Computed values

- PdMg2 in Fm-3m: CHGNet 0.3.0 (machine-learned potential) modulus of rigidity (Hill average) 10.61 GPa, E_Hill 29.52 GPa, c11 62.86 GPa, c12 36.29 GPa, c44 9.13 GPa, ν_VRH 0.391
- Ag2C2N2TeSe in P3m1: r2SCAN mean atomic volume 27.6 A^3/atom